{"compound": "quartz (silicon dioxide)", "space_group": "P3_221", "system": "point defect O_i, charge -1, spin 1/2, about C1 symmetry, nucleus: O with 2 Si at 1.69 to 1.80 Å, part of the defect, 1.98 Å from the atom with the most spin", "method": "DFT-HSE06", "¹⁷O A-tensor eigenvalue of smallest magnitude [MHz]": 63.9, "¹⁷O principal hyperfine coupling constant (middle by magnitude) [MHz]": 64.3, "oxygen-17 hyperfine interaction tensor eigenvalue farthest from zero [MHz]": -178, "core-polarisation term of the isotropic ¹⁷O HFCC [MHz]": 69.0}
{"compound": "monoclinic hafnium dioxide", "space_group": "P2_1/c", "system": "point defect P_O, charge +2, spin 1/2, on the O site with 3 Hf at a mean 2.08 Å, about C1 symmetry, nucleus: O with 4 Hf at 2.04 to 2.27 Å, 2.55 Å from the atom with the most spin", "method": "DFT-HSE06", "remark": "this charge is never the stable one", "¹⁷O A-tensor eigenvalue of smallest magnitude [MHz]": -9.03, "¹⁷O principal hyperfine coupling constant (middle by magnitude) [MHz]": -9.20, "oxygen-17 hyperfine interaction tensor eigenvalue farthest from zero [MHz]": -19.7, "core-polarisation term of the isotropic ¹⁷O HFCC [MHz]": 2.52}